- NaLiTa2O6 (R3): HSE06@PBE calculated band-gap energy 5.17 eV
- Bi2Sb2SeTe5, neutral vacancy on the tellurium sublattice (site 3 of 5) in a sheet, 20-atom cell, from the pure elements: DFT-PBEsol E_form 1.81 eV
- B2PN (P-4m2): TPSS calculated band-gap energy 0.59 eV
- sphalerite-type CdSe: DFT-PBE G_VRH 14.93 GPa, E_VRH 40.35 GPa, elastic stiffness c11 56.77 GPa, elastic stiffness c12 39.42 GPa, elastic stiffness c44 21.47 GPa, VRH Poisson's ratio 0.351 [measured: CdSe (F-43m): Young's modulus = 53 GPa (film, on GaSb (211)B substrate, nanoindentation); CdSe (P63mc): shear modulus = 15.3 GPa, Poisson's ratio = 0.37]
- orthorhombic tungsten molybdenum selenide WMoSe4 (Pmma, no. 51), two-dimensional (2D) nanosheet, 2 layers: HSE06@PBE VBM depth below vacuum 5.18 eV
- tetragonal indium gallium arsenide InGa4As5(100) surface (I-4, no. 82), 13.7 Å film: DFT-PBEsol surface formation energy 0.94 J/m^2
- W4SSe7 (P3m1), neutral Se vacancy (site 2 of 7), 36-atom cell: HSE06@PBE calculated max. energy gap near EF 1.267 eV, calculated highest occupied to lowest unoccupied eigenvalue gap 1.267 eV
- monoclinic gold aluminum vanadium oxide AuAlV2O7 (C2, no. 5): DFT-PBEsol unit cell dimension a 7.086 angstrom, lattice constant b 7.909 angstrom, unit-cell edge length c 4.919 angstrom
- HfZrO4 (Pmma), neutral Li interstitial, 24-atom cell: HSE03 (remark: doubtful) total magnetization of the cell 0.000 μ_B, maximum local spin moment 0.000 μ_B
- monoclinic iron cobalt nickel boride Fe2CoNiB4 (Pm, no. 6): DFT-PBE electronic DOS in a window of about ±0.4 eV centered on the Fermi energy 0.569 states/eV per atom, spin polarisation near the Fermi level -37.70 %, maximum local spin moment 0.854 μ_B
- rhombohedral potassium zinc mercury antimonide K3ZnHg2Sb3 (R32, no. 155): PBE+D3(BJ) electronic DOS in a window of about ±0.4 eV centered on the Fermi energy 0.057 states/eV per atom
- tetragonal Ge4Si (I-4m2, no. 119), neutral vacancy on the germanium sublattice (site 1 of 5), 50-atom cell: DFT (LDA) calculated highest occupied to lowest unoccupied eigenvalue gap 0.000 eV